Calculated properties

Within HSE06-D3(BJ)//r2SCAN+rVV10 with a CCSD(T) cluster correction, the reaction O-Sn(NMe2)3* + H → O-Sn(NMe2)2* + HNMe2 (ligand's removal by a hydrogen atom; following O-H* + Sn(NMe2)4 → O-Sn(NMe2)3* + HNMe2; the grafted Sn is bonded to one O of the surface) on silanol-terminated SiO2(101) in the α-cristobalite structure, αOH = 4.9 OH/nm² (single silanols only) (1.63 nm² supercell) (remark: not checked against measurements; the surface has already gained unpaired spins) is found to have an adsorption energy before reaction (negative if bound) of -0.72 eV.
Within rev-vdW-DF2//r2SCAN+rVV10, the reaction Ge2H6(g) → GeH3* + GeH3* (dissociative adsorption; the two halves go to facing atoms of two dimer rows) at whichever two nearby dimer atoms give the lowest path (bare Si and bare Si) on clean Si(001)-2×1, calculated in a cell of four dimers (1.18 nm² cell) (remark: not checked against measurements) is found to have an adsorption energy before reaction (negative if bound) of -0.67 eV and a reaction energy (from the separated reactants to the product, at the best site found) of -2.37 eV.